Crystal, Symmetry, System, Theory, (3+/2+) triple donor level above the valence band [eV], (3+/2+) triple donor level below the conduction band [eV], (2+/+) double donor level above the valence band [eV], (2+/+) double donor level below the conduction band [eV], (+/0) donor level above the valence band [eV], (+/0) donor level below the conduction band [eV]
Lu2O7Si2, "C2/m, No. 12", Si-site vacancy, r2SCAN with HSE06 band edges, 1.27, 5.26, 1.31, 5.23, 2.31, 4.23